Simulation summary

| Compound | Space group | System | Theory | Result |
|---|---|---|---|---|
| KNbO3 | P4mm | -4.5% uniaxial strain along [001], other dimensions held | HSE06 hybrid DFT | first-shell O bond distance (max.) 1.977 Å |
| WSe3 | Pm-3m, cubic | biaxially strained by +2.4% in the (001) plane | GFN1-xTB (tight binding) | strain-induced change in total energy 20.21 meV per atom; direction-averaged in-plane stress σip (positive for tension) 4.277 GPa |
| ordered BeSiP1.5As0.5 | C2, monoclinic | - | N12 | ΔEf -0.32 eV/atom |
| PbHg3S4 | I-42m | - | PET-MAD-S 1.6 (machine-learned potential) | average volume per atom 28.2 Å³ per atom |